Calculated properties

HSE06 gives a neutral copper vacancy (V$_{Cu}$) (site 3 of 3) in Pd$_3$Cu$_5$ (Cmmm) (32-atom supercell) a density of states within about 0.4 eV of the Fermi level of 0.236 states/eV per atom.
MS1 predicts that a (11$\bar{2}$0) slab of calcium zirconium oxide (CaZrO$_3$) (R3c) (5.6 Å slab) has an ionization potential of 5.69 eV.